Calculated properties

| Crystal | Theory | Remark | Result |
|---|---|---|---|
| surface reaction SiCl* + H* → HCl* + Si* on the Si-terminated TaSi2(10-12) surface | rev-vdW-DF2 | - | Si-Cl distance in the transition state (breaking bond) 2.90 Å; Cl-H distance in the transition state (forming bond) 1.37 Å; magnitude of the transition state's imaginary frequency (rigid slab) 34 cm-1; net Bader charge on the adsorbate in the transition state -0.25 e; zero-point correction to the forward barrier -0.03 eV |
| decomposition of surface-bound SiHCl3 to surface-bound SiHCl2 and chlorine adatom on Mo(321) | rev-vdW-DF2 | it probably has a faster way to split; the saddle is mainly another motion than the bond's breaking; further bonds break past the saddle | Si-Cl distance in the transition state (breaking bond) 2.12 Å; magnitude of the transition state's imaginary frequency (rigid slab) 110 cm-1; net Bader charge on the adsorbate in the transition state -0.29 e; zero-point correction to the forward barrier 0.00 eV |
| dissociation of SiCl3N(C(CH3)(NCH3))(CH3)* into SiCl2N(C(CH3)(NCH3))(CH3)* and Cl* on Si-terminated IrSi(011) (b < a < c setting) | rev-vdW-DF2 | DFT didn't follow the whole path | Si-Cl distance in the transition state (breaking bond) 2.12 Å; magnitude of the transition state's imaginary frequency (rigid slab) 78 cm-1; net Bader charge on the adsorbate in the transition state -0.36 e; zero-point correction to the forward barrier -0.05 eV |
| decomposition of surface-bound SiCl3CH3 to surface-bound SiCl2CH3 and chlorine adatom on W(110) | rev-vdW-DF2 | - | Si-Cl distance in the transition state (breaking bond) 2.10 Å; magnitude of the transition state's imaginary frequency (rigid slab) 147 cm-1; net Bader charge on the adsorbate in the transition state -0.23 e; zero-point correction to the forward barrier 0.00 eV |